Calculated properties

Rh(acac)(cod) adsorbed on Rh(111) precovered with 23.5 B per nm², 1.57 nm² cell, acac: acetylacetonate, cod: 1,5-cyclooctadiene | rev-vdW-DF2 (remark: the surface itself rearranges; an adsorbed state may be short-lived; the layer has a lower arrangement that the search missed; the search may have missed a lower arrangement of the layer) | shortest adsorbate-to-substrate Rh–B bond distance 2.05 Å | shortest adsorbate-to-substrate C–B bond distance 1.61 Å | longest C-C bond length in the adsorbate 1.54 Å | d(Rh–O) in the adsorbate 2.29 Å | d(C–O) in the adsorbate 1.24 Å | longest rhodium-carbon bond length in the adsorbate 2.18 Å